| crystal | system | theory | remark | result |
|---|---|---|---|---|
| amorphous SiO2 with 1.4 free OH groups per square nanometre | ligand transfer O* + TaF5 → O-TaF4* + F*, which hands F to a top Si atom (originally bonded to 4 O), 1.45 nm² cell | HSE06-D3(BJ)//r2SCAN+rVV10 | not checked against measurements; one patch of a glass that a learned potential made; the site is in a strained three-membered ring; the surface is metastable, as it has a lower form | E_ads before reaction (negative = bound) -1.30 eV; reaction energy ΔE = E(product) − E(separated reactants), most favorable site found -2.45 eV |
| β-Si3N4(0001) with F and NH coverages of 6.0 and 6.0 nm⁻², respectively | ligand transfer F* + Ga(NMe2)3 → NMe2* + GaF(NMe2)2, which hands NMe2 to a top Si atom (originally bonded to 3 N and 1 F), 1.50 nm² cell | RPBE//r2SCAN+rVV10 | not checked against measurements | E_ads before reaction (negative = bound) 0.49 eV; reaction energy from the separated reactants to the separated products 0.61 eV; energy of reaction from the isolated reactants to the adsorbed products, without desorption 1.05 eV; desorption energy of the volatile product -0.44 eV |
| hydroxylated α-Al2O3(0001) with 15.3 bridging OH per nm² | reaction O-H* + SiMe4 → O-SiMe3* + CH4 (first ligand exchange), 1.37 nm² cell | HSE06-D3(BJ)//r2SCAN+rVV10 | not checked against measurements | adsorption energy E_ads of the reactant (negative = exothermic) -0.53 eV; reaction energy from separated reactants to separated products 0.40 eV; energy of the separated products relative to the separated reactants for the best site identified -1.24 eV; E(adsorbed products before desorption) − E(separated reactants) 0.14 eV; E_des of the gas-phase product 0.25 eV |
| LiF(100) | ligand transfer F* + Si(CH3)3(OCH3) → OCH3* + SiF(CH3)3, which hands OCH3 to a top Li atom (originally bonded to 5 F), 1.18 nm² cell | ωB97M-V//r2SCAN+rVV10 | not checked against measurements | E_ads before reaction (negative = bound) -0.56 eV; reaction energy from the separated reactants to the separated products, in the surface's lowest form found 0.49 eV |
| hydroxylated h-La2O3(0001) with 10.0 OH/nm² | reaction O-Ti(NMe2)3* + H2O → O-Ti(NMe2)2(OH)* + HNMe2 (co-reactant's ligand exchange; following O-H* + Ti(NMe2)4 → O-Ti(NMe2)3* + HNMe2; the grafted Ti is bonded to one O and one OH of the surface), 1.20 nm² cell | RPBE//r2SCAN+rVV10 | not checked against measurements | E_ads before reaction (negative = bound) -0.03 eV; reaction energy from separated reactants to separated products -0.89 eV; ΔE_rxn from the separated reactants to the separated products, at the most favourable site found -1.20 eV; energy of reaction from isolated reactants to adsorbed products, before any product desorbs -0.01 eV; desorption energy of the gas-phase product -0.88 eV |
| Ge(100)-(2×1), with one H on each dimer atom | etch step (*Ge)2(*GeH)Ge(OH) + HF(g) → (*Ge)2GeF(OH) + *GeH2 (HF breaking the Ge-Ge dimer bond), 1.28 nm² cell | RPBE//r2SCAN+rVV10 | not checked against measurements | adsorption energy E_ads before reaction (negative = exothermic) -0.31 eV; energy change on forming the product from the separated reactants -0.15 eV |
| Si0.5Ge0.5(100)-(2×1) slab with every dimer atom bonded to a single Cl | etch step (*Si)GeCl3 + Cl(g) → *Si• + GeCl4(g) (Cl• breaking the last Ge-Si back bond, from the Ge side; once the site has reacted with 2 Cl2), at a site where one Ge atom starts bonded to Cl at 2.17, Cl at 2.18, Cl at 2.19, Si at 2.53 Å, 1.22 nm² cell | HSE06-D3(BJ)//r2SCAN+rVV10 with a ωB97M-V cluster correction | not checked against measurements; includes the strain of a crowded layer; one random arrangement of the alloy; without the halogen atom's spin-orbit coupling | E_ads before reaction (negative = bound) -0.20 eV; reaction energy from the separated reactants to the separated products -3.51 eV; energy of reaction from the isolated reactants to the adsorbed products, without desorption -3.92 eV |
| diamond(100)(2×1) with a single H on every dimer atom | etch step (*C)2(*CH)CH + HF(g) → (*C)(*CH)CHF + *CH (HF breaking the C-C back bond), 1.01 nm² cell | rev-vdW-DF2//r2SCAN+rVV10 | not checked against measurements | adsorption energy E_ads before reaction (negative = exothermic) -0.10 eV; energy change on forming the product from the separated reactants 3.37 eV |
| bare Si(001) slab with 2×1 surface periodicity | reaction Si3H8(g) → SiH(SiH3)2* + H* (dissociative adsorption) at facing atoms of two dimer rows (bare Si and bare Si), 2.36 nm² cell | r2SCAN+rVV10 | not checked against measurements | adsorption energy E_ads of the reactant (negative = exothermic) -0.80 eV |
| otherwise H-covered InN(0001) | reaction GaCH3(g) + NH2* → NH(GaH(CH3))* (insertion in a surface bond) at a surface In atom, H on three top atoms in four, a neighbouring In bears H, 1.30 nm² cell | HSE06-D3(BJ)//r2SCAN+rVV10 | not checked against measurements; its electronic state is in doubt; the path was followed in a higher electronic state; the surface has already gained unpaired spins; the surface rearranged as it relaxed | E_ads before reaction (negative = bound) -2.53 eV |
| H-terminated GaN(0001) apart from the reaction site | reaction N2H4(g) + CH3* → N2H3* + CH4(g) (exchange with a surface group; the molecule's H atom bonds to the surface group's C atom, and the rest of the molecule stays on the surface) at a surface Ga atom, H on three top atoms in four, a neighbouring Ga bears H, 1.05 nm² cell | RPBE//r2SCAN+rVV10 | not checked against measurements | E_ads before reaction (negative = bound) -1.13 eV; reaction energy from separated reactants to separated products -1.02 eV; energy of reaction from isolated reactants to adsorbed products, before any product desorbs -0.82 eV; desorption energy of the gas-phase product -0.20 eV |
| fluorinated wurtzite ZnO(10-10), with 11.9 F per nm² | ligand transfer F* + SiH2Cl2 → Cl* + SiH2FCl, which hands Cl to a top Zn atom (originally bonded to 4 F and 1 O), 1.34 nm² cell | ωB97M-V//r2SCAN+rVV10 | not checked against measurements; the surface is metastable, as it has a lower form | E_ads before reaction (negative = bound) -0.54 eV; reaction energy from the separated reactants to the separated products -0.98 eV; energy of reaction from the isolated reactants to the adsorbed products, without desorption -1.58 eV; desorption energy of the volatile product 0.61 eV |
| clean GaAs(110), strained by −3.0% in its plane | reaction PH3(g) → PH2* + H* (dissociative adsorption; PH2 goes to the Ga atom and H to the As atom) at two bonded surface atoms (bare Ga and bare As), 1.27 nm² cell | RPBE//r2SCAN+rVV10 | not checked against measurements | E_ads before reaction (negative = bound) -0.15 eV; E(product) − E(separated reactants) 0.15 eV |
| H-terminated 4H-SiC(0001) (one H per surface Si atom) | etch step (*C)3Si• + NF3(g) → (*C)3SiF + NF2(g) (the dangling bond taking F from NF3), 0.98 nm² cell | rev-vdW-DF2//r2SCAN+rVV10 | not checked against measurements; on the hexagonally stacked one of this polytype's two terraces | adsorption energy E_ads before reaction (negative = exothermic) -0.14 eV; reaction energy from separated reactants to separated products -3.77 eV; ΔE_rxn from isolated reactants to adsorbed products (before desorption) -3.88 eV; desorption energy E_des of the volatile product 0.11 eV |
| hydroxylated monoclinic HfO2(-111) surface with terminal and bridging OH densities of 2.3 and 2.3 nm⁻², respectively | reaction Fe(CO)5 → Fe(CO)4* + CO (neutral ligand's displacement), 1.31 nm² cell | HSE06-D3(BJ)//r2SCAN+rVV10 | not checked against measurements | E_ads before reaction (negative = bound) -0.93 eV; reaction energy from separated reactants to separated products 0.45 eV; ΔE_rxn from the separated reactants to the separated products, at the most favourable site found 0.17 eV; energy of reaction from isolated reactants to adsorbed products, before any product desorbs -0.11 eV; desorption energy of the gas-phase product 0.56 eV |
| adsorbate-free Nb(110) | reaction ZnEt2 → ZnEt* + Et* (dissociative adsorption), 1.23 nm² cell | RPBE//r2SCAN+rVV10 | not checked against measurements | E_ads before reaction (negative = bound) -0.38 eV; E(product) − E(separated reactants) -1.28 eV; E_rxn at the most stable site found (product vs. separated reactants) -1.33 eV |
| hydroxyl-terminated β-Ga2O3(010), 5.8 terminal OH and 5.8 bridging OH per nm² | reaction O-H* + GaMe2Cl → O-GaMeCl* + CH4 (first ligand exchange), 1.37 nm² cell | rev-vdW-DF2//r2SCAN+rVV10 | not checked against measurements | E_ads before reaction (negative = bound) -1.35 eV; reaction energy from separated reactants to separated products -1.36 eV; ΔE_rxn from the separated reactants to the separated products, at the most favourable site found -2.07 eV; energy of reaction from isolated reactants to adsorbed products, before any product desorbs -1.46 eV; desorption energy of the gas-phase product 0.10 eV |
| otherwise uncovered (110) surface of InP | reaction AsH3(g) + CH3* → AsH2* + CH4(g) (exchange with a surface group; the molecule's H atom bonds to the surface group's C atom, and the rest of the molecule stays on the surface) at a surface In atom, a neighbouring P bears H, 1.47 nm² cell | ωB97M-V//r2SCAN+rVV10 | not checked against measurements | E_ads before reaction (negative = bound) -0.74 eV; reaction energy from separated reactants to separated products -1.08 eV; energy of reaction from isolated reactants to adsorbed products, before any product desorbs -1.38 eV; desorption energy of the gas-phase product 0.30 eV |
| ZnF2 (110) surface | ligand transfer F* + AlCl3 → Cl* + AlFCl2, which hands Cl to a top Zn atom (originally bonded to 5 F), 1.65 nm² cell | rev-vdW-DF2//r2SCAN+rVV10 | not checked against measurements | E_ads before reaction (negative = bound) -2.40 eV; reaction energy from the separated reactants to the separated products -0.53 eV |
| clean (010)-oriented α-MoO3 slab | ligand transfer O* + PF5 → O-PF4* + F*, which hands F to a top Mo atom (originally bonded to 6 O), 1.29 nm² cell | RPBE//r2SCAN+rVV10 | not checked against measurements; the slab may be too thin | E_ads before reaction (negative = bound) 0.27 eV |
| hydroxylated bixbyite In2O3(111) with 3.4 bridging OH/nm² | reaction O-H* + SnCl4 → O-SnCl3* + HCl (first ligand exchange), 1.78 nm² cell | RPBE//r2SCAN+rVV10 | not checked against measurements | E_ads before reaction (negative = bound) -0.17 eV; reaction energy from separated reactants to separated products 0.67 eV; ΔE_rxn from the separated reactants to the separated products, at the most favourable site found 0.26 eV; energy of reaction from isolated reactants to adsorbed products, before any product desorbs 0.55 eV; desorption energy of the gas-phase product 0.13 eV |
| hydroxylated rutile SnO2(110), with 4.7 terminal OH and 4.7 bridging OH per nm² | reaction O-H* + Si2Cl6 → O-Si(SiCl3)Cl2* + HCl (first ligand exchange; SiCl3 = trichlorosilyl), 1.29 nm² cell | ωB97M-V//r2SCAN+rVV10 | not checked against measurements; sensitive to the slab's thickness | E_ads before reaction (negative = bound) -0.57 eV; reaction energy from separated reactants to separated products -0.70 eV; ΔE_rxn from the separated reactants to the separated products, at the most favourable site found -0.78 eV; energy of reaction from isolated reactants to adsorbed products, before any product desorbs -0.87 eV; desorption energy of the gas-phase product 0.17 eV |